bixbyite (Ia-3) Y$_{2}$O$_{3}$ with a hydroxylated (111) face carrying bridging OH at an areal density of 3.1 nm⁻², surface O atom (bonded to Y, and to Ti of the adsorbate; 0.8 Å above the adsorbate-free surface's top heavy atom) beside the adsorbed product of the step O-H* + TiCl4 → O-TiCl3* + HCl, surface concentration Γ = 0.52 nm⁻² / r2SCAN ΔSCF on r2SCAN+rVV10 geometries (remark: its lab check passed, but had no case like this; the product may have lower forms) / core-level O 1s binding energy (from the vacuum level of the adsorbate-free surface, calibrated to one measured line): 533.78 eV / core-level O 1s binding-energy shift (relative to the substrate's own line): 0.89 eV / initial-state part of the O 1s shift (relative to the substrate's own line): 0.82 eV / final-state (screening) part of the O 1s shift (relative to the substrate's own line): 0.07 eV
pristine Si$_{0.5}$Ge$_{0.5}$(100) with buckled dimers in a p(2×2) arrangement, O atom (bonded to 2 H, and to Si of the surface) of intact adsorbed H2O, surface concentration Γ = 0.82 nm⁻² / r2SCAN ΔSCF on r2SCAN+rVV10 geometries (remark: one random arrangement of the alloy) / core-level O 1s binding energy (from the vacuum level of the adsorbate-free surface, calibrated to one measured line): 539.90 eV
bare Rh(111), O atom (in C4CrO4; bonded to C, and to Rh of the surface; one of 2 alike) of reacted Cr(CO)6 (split into C4CrO4 (on Rh) and 2 × CO (on Rh)), coverage 1.01 per nm² / PBEsol ΔSCF on r2SCAN+rVV10 geometries (remark: its lab check passed, but had no case like this; other products may be lower) / core-level O 1s binding energy (from the Fermi level, calibrated to one measured line): 531.12 eV
hydroxylated wurtzite ZnO(0001), with 5.6 bridging OH per nm², surface O atom (bonded to Zn, and to C of the adsorbate; accepting an H bond from O; 0.6 Å above the adsorbate-free surface's top heavy atom) beside intact adsorbed CO, coverage 0.92 per nm² / r2SCAN ΔSCF on r2SCAN+rVV10 geometries (remark: the slab has an unscreened polarization field; the slab's own field lowers the top's lines by roughly 0.2 eV against the substrate's; a bond of the surface opens) / core-level O 1s binding energy (from the vacuum level of the adsorbate-free surface, calibrated to one measured line): 534.42 eV / core-level O 1s binding-energy shift (relative to the substrate's own line): 1.14 eV / initial-state part of the O 1s shift (relative to the substrate's own line): 0.50 eV
hydroxylated monoclinic ZrO2(-111), with 4.5 bridging OH per nm², surface O atom (bonded to H and Zr, and to Zr of the adsorbate; 0.2 Å above the adsorbate-free surface's top heavy atom) beside the adsorbed product of the step (O)2Zr(NEtMe)2* + H2O → (O)2Zr(NEtMe)(OH)* + HNEtMe (earlier: Zr(NEtMe)4 binds at O-H and loses NEtMe as HNEtMe, then the grafted group loses NEtMe as HNEtMe to another O-H), coverage 0.75 per nm² / PBEsol ΔSCF on r2SCAN+rVV10 geometries (remark: its lab check passed, but had no case like this; the product may have lower forms) / core-level O 1s binding energy (from the vacuum level of the adsorbate-free surface, calibrated to one measured line): 536.13 eV / core-level O 1s binding-energy shift (relative to the substrate's own line): 1.30 eV
clean hexagonal La$_{2}$O$_{3}$(0001), surface O atom (bonded to 3 La, and to Si of the adsorbate; 0.5 Å above the adsorbate-free surface's top heavy atom) beside reacted SiH2I2 (split into H2ISi (on La and O) and I (on La)), surface concentration Γ = 0.83 nm⁻² / r2SCAN ΔSCF on r2SCAN+rVV10 geometries (remark: its lab check passed, but had no case like this; other products may be lower; a little less sure, as it converged slowly) / core-level O 1s binding energy (from the vacuum level of the adsorbate-free surface, calibrated to one measured line): 535.60 eV
bare a-Al$_{2}$O$_{3}$ surface, O atom (in C2H5O; bonded to C, and to Al of the surface; accepting an H bond from O) of reacted EtOH (split into C2H5O (on Al) and H (on O)), surface concentration Γ = 0.90 nm⁻² / r2SCAN ΔSCF on r2SCAN+rVV10 geometries (remark: one small patch, and a learned potential made the glass; other products may be lower) / core-level O 1s binding energy (from the vacuum level of the adsorbate-free surface, calibrated to one measured line): 537.04 eV / core-level O 1s binding-energy shift (relative to the substrate's own line): 0.17 eV / initial-state part of the O 1s shift (relative to the substrate's own line): -0.18 eV / final-state (screening) part of the O 1s shift (relative to the substrate's own line): 0.35 eV
a-Ta$_{2}$O$_{5}$ (4.7 OH/nm²), O atom (bonded to H and C, and to Ta of the surface) of intact adsorbed EtOH, surface concentration Γ = 0.79 nm⁻² / HSE06 ΔSCF on r2SCAN+rVV10 geometries (remark: its lab check passed, but had no case like this; one small patch, and a learned potential made the glass; the surface is metastable, as it has a lower form) / core-level O 1s binding energy (from the vacuum level of the adsorbate-free surface, calibrated to one measured line): 538.48 eV / core-level O 1s binding-energy shift (relative to the substrate's own line): 3.16 eV